At the RPBE ΔSCF on r²SCAN+rVV10 geometries level, a surface Ru atom (bonded to 6 Al and 4 Ru, and to 2 C of the adsorbate; 0.2 Å above the adsorbate-free surface's top heavy atom; one of 2 alike) beside intact adsorbed Cr(CO)6 on clean (110)-oriented RuAl surface (areal coverage of 1.00 per square nanometer) (remark: its lab check passed, but had no case like this; at best metastable, as a reacted form is lower) shows a core-level Ru 3d5/2 binding-energy shift (relative to the substrate's own line) of 0.51 eV.